{"compound": "InAsSTe2", "space_group": "Imm2, orthorhombic", "method": "PBEsol", "theoretical band gap [eV]": 0.00}
{"compound": "VNi7Ge2", "space_group": "I4/mmm, tetragonal", "system": "at p = 4 GPa", "method": "optB88-vdW", "theoretical band gap [eV]": 0.00}
{"compound": "Ta2Si2CGe3", "space_group": "Cmm2, orthorhombic", "method": "HSE06", "theoretical band gap [eV]": 0.00}
{"compound": "YGeTaO6", "space_group": "P-31m, trigonal", "method": "BLYP", "theoretical band gap [eV]": 2.97}